First-principles data

- vapor-phase oxidative addition (OA) step Ru(CO)3 + NH3 → RuH(NH2)(CO)3: ωB97M-V//ωB97X-D3(BJ) (remark: this method missed its lab check on transition metals' reaction enthalpies) Δ_rH(298 K) -126.9 kJ/mol, reaction Gibbs energy Δ_rG at 100 °C and 1 bar -67.7 kJ/mol, reaction Gibbs energy Δ_rG at 200 °C and 1 bar -51.8 kJ/mol, reaction Gibbs energy Δ_rG at 300 °C and 1 bar -36.1 kJ/mol, reaction Gibbs energy Δ_rG at 400 °C and 1 bar -20.6 kJ/mol
- abstraction MoI4(g) + SiH3(g) → MoI3(g) + SiH3I(g): PBE0-D3(BJ)//ωB97X-D3(BJ) (remark: the same calculation in ωB97M-V missed its lab check on transition metals' reaction enthalpies) Δ_rH(298 K) -81.5 kJ/mol
- gas-phase reaction Al(CH3CH(CH2)CH3)2(hfac) → Al(CH3CH(CH2)CH3)(hfac) + CH3CH(CH2)CH3, hfac: hexafluoroacetylacetonate: r²SCAN-D4//PBE0-D3(BJ) (remark: not checked against measurements) Δ_rH(298 K) 211.7 kJ/mol
- gas-phase reaction Hhfac → CF3CCC(CF3)O + H2O, Hhfac: hexafluoroacetylacetone (enol), hfac: hexafluoroacetylacetonate: optB88-vdW//PBE0-D3(BJ) (remark: not checked against measurements) Δ_rH(298 K) 214.8 kJ/mol
- the gas-phase abstraction WF6 + SiH3 → WF5 + SiH3F: r²SCAN-D4//ωB97X-D3(BJ) (remark: the same calculation in ωB97M-V missed its lab check on transition metals' reaction enthalpies; strong spin-orbit coupling is left out) Δ_rH(298 K) -75.7 kJ/mol
- gas-phase reaction CoCp(CO)2 → Co(CO)2 + Cp: PBE0-D3(BJ) (remark: not checked against measurements) Δ_rH(298 K) 330.3 kJ/mol, ΔS_rxn (298 K, 1 bar) 190 J/(mol K)
- the gas-phase oxidative addition Ir(acac)(CO) + CH3OH → IrH(CH3O)(acac)(CO), acac: acetylacetonate: ωB97M-V//ωB97X-D3(BJ) (remark: this method missed its lab check on transition metals' reaction enthalpies) Δ_rH(298 K) -120.4 kJ/mol, reaction Gibbs energy Δ_rG at 100 °C and 1 bar -57.5 kJ/mol, reaction Gibbs energy Δ_rG at 200 °C and 1 bar -40.3 kJ/mol, reaction Gibbs energy Δ_rG at 300 °C and 1 bar -23.2 kJ/mol, reaction Gibbs energy Δ_rG at 400 °C and 1 bar -6.2 kJ/mol
- gas-phase reaction InCl2(OtBu) → InCl2(OH) + Me2C=CH2: CCSD(T)//PBE0-D3(BJ) (remark: not checked against measurements) ΔH_rxn at 298 K 64.8 kJ/mol
- bimolecular gas-phase exchange RuF5 + Zn(C2H5)2 → Ru(C2H5)F4 + Zn(C2H5)F: r²SCAN-D4//ωB97X-D3(BJ) (remark: not checked against measurements) Δ_rH(298 K) -221.3 kJ/mol
- gas-phase reaction Ti(OEt)4 + H2 → TiH(OEt)3 + EtOH: PBE0-D3(BJ) (remark: not checked against measurements) ΔH_rxn at 298 K 135.0 kJ/mol, ΔS_rxn at 298 K and 1 bar 50 J/(mol K)
- gas-phase reaction Al(Me-amd)I2 → Al(Me-amd)I + I, Me-amd: N,N'-dimethylacetamidinate: r²SCAN+rVV10//PBE0-D3(BJ) (remark: not checked against measurements) Δ_rH(298 K) 348.8 kJ/mol
- gas-phase reaction ZnMe2 + HF → ZnMeF + CH4: ωB97M-V//PBE0-D3(BJ) (remark: not checked against measurements) ΔH_rxn at 298 K -102.4 kJ/mol, G(products) − G(reactants) at 298 K and 1 bar -98 kJ/mol, G(products) − G(reactants) at 500 K and 1 bar -96 kJ/mol, G(products) − G(reactants) at 700 K and 1 bar -93 kJ/mol
- the gas-phase reaction OCHCHCO → CHCHO + CO: PBE0-D3(BJ) (remark: not checked against measurements; a species has a lower, rearranged form) Δ_rH(298 K) 343.0 kJ/mol, ΔS_rxn (298 K, 1 bar) 162 J/(mol K)
- homogeneous gas-phase protolytic reaction between PtCl2(CO)2 and N2H4 producing Pt(NH2NH)Cl(CO)2 and HCl: PW6B95-D3(BJ)//ωB97X-D3(BJ) (remark: the same calculation in ωB97M-V missed its lab check on transition metals' reaction enthalpies) Δ_rH(298 K) 56.5 kJ/mol
- gas-phase reaction SiF3(NHiPr) → SiF3(NH2) + propene: CCSD(T)//PBE0-D3(BJ) (remark: not checked against measurements) ΔH_rxn at 298 K 64.5 kJ/mol
- gas-phase reaction Co(Me-amd)2 → Co(Me-amd)(CH3) + CH3NCNCH3, Me-amd: N,N'-dimethylacetamidinate: ωB97M-V//PBE0-D3(BJ) (remark: not checked against measurements; a ground state's spin is unsure) Δ_rH(298 K) 234.3 kJ/mol
- gas-phase reaction SiF3(NiPr2) → SiF3(NHiPr) + propene: ωB97M(2)//PBE0-D3(BJ) (remark: not checked against measurements) ΔH_rxn at 298 K 66.3 kJ/mol
- gas-phase reaction LaCp3 + HF → LaCp2F + CpH: PBE0-D3(BJ) (remark: not checked against measurements) ΔH_rxn at 298 K -8.2 kJ/mol, ΔS_rxn at 298 K and 1 bar 72 J/(mol K)
- gas-phase reaction Al(CH3)ClF → Al(CH3)Cl + F: optB88-vdW//PBE0-D3(BJ) (remark: not checked against measurements) Δ_rH(298 K) 655.4 kJ/mol
- gas-phase reaction SiH2(NEt2)2 + HF → SiH2F(NEt2) + HNEt2: CCSD(T)//PBE0-D3(BJ) (remark: not checked against measurements) ΔH_rxn at 298 K -87.0 kJ/mol
- gas-phase reaction Pt(acac)2 → Pt(acac) + acac, acac: acetylacetonate: r²SCAN+rVV10//PBE0-D3(BJ) (remark: not checked against measurements) Δ_rH(298 K) 480.1 kJ/mol
- gas-phase reaction NHCHCHNH → NHCHCHN + H: ωB97M(2)//PBE0-D3(BJ) Δ_rH(298 K) 384.3 kJ/mol
- gas-phase reaction SiH4 → SiH3 + H: CCSD(T)//PBE0-D3(BJ) (remark: not checked against measurements) Δ_rH(298 K) 383.6 kJ/mol
- gas-phase reaction Si(CH3)3(OCH(CH2N(CH3)2)(CH3)) → CH3N(CH3)CH2CHCH2 + Si(CH3)3(OH): RPBE//PBE0-D3(BJ) (remark: not checked against measurements) Δ_rH(298 K) 11.6 kJ/mol